{"compound": "AgZn2InTe4", "space_group": "I-42m", "method": "r2SCAN+rVV10, an upper bound", "polar well depth [meV/atom]": 0.0, "polarisation reversal barrier [meV/atom]": 0.0}
{"compound": "Zn3Mn9O16", "space_group": "P-4m2", "method": "r2SCAN+rVV10, an upper bound", "polar well depth [meV/atom]": 0.0, "polarisation reversal barrier [meV/atom]": 0.0}